Simulation summary

Compound & Case & Theory & Remark & Orders of magnitude by which uptake on Mo(110) is faster than on Si$_{3}$N$_{4}$ at 150 °C & Orders of magnitude by which uptake on Mo(110) is faster than on Si$_{3}$N$_{4}$ at 250 °C & Orders of magnitude by which uptake on Mo(110) is faster than on Si$_{3}$N$_{4}$ at 350 °C \\
\hline
bare Mo(110) vs. amorphous Si$_{3}$N$_{4}$, NH$_{2}$ and NH densities 4.3 and 4.3 nm⁻² & initial uptake of bis(acetylacetonato)dioxomolybdenum after the inhibitor (dimethylamino)trimethylsilane (100 Pa; a full layer wherever it stays), P$_{prec}$ = 10 Pa & transition-state theory on rev-vdW-DF2//r2SCAN+rVV10 (no better than guessing on published processes) & this method missed its lab check on sticking probabilities; first steps on ideal surfaces, not a film's selectivity; one patch of a glass that a learned potential made; the slab has a lower form; this approach missed its lab check on selectivity; uptake on Mo(110) may be too high; uptake on Si3N4 may be too low & 3.0 & 3.8 & 4.2 \\